{"compound": "gas-phase dissociative ionization e⁻ + InMe2(OtBu) → InMe(OtBu)⁺ + CH3 + 2 e⁻", "method": "ωB97M-V//ωB97X-D3(BJ)", "remark": "not checked against measurements", "thermochemical onset at 0 K [eV]": 8.97}
{"compound": "gas-phase dissociative electron attachment e⁻ + GaCl2(StBu) → GaCl(StBu) + Cl⁻", "method": "r2SCAN-D4//ωB97X-D3(BJ)", "remark": "not checked against measurements", "thermochemical onset at 0 K [eV]": 0.59}
{"compound": "dissociative electron attachment to gas-phase SiHCl2Br yielding SiCl2Br⁻ + H", "method": "r2SCAN-D4//ωB97X-D3(BJ)", "remark": "not checked against measurements", "thermochemical onset at 0 K [eV]": 0.85}
{"compound": "gas-phase ion-pair dissociation e⁻ + YF2 → YF⁺ + F⁻ + e⁻", "method": "r2SCAN-D4//ωB97X-D3(BJ)", "remark": "not checked against measurements", "thermochemical onset at 0 K [eV]": 9.63}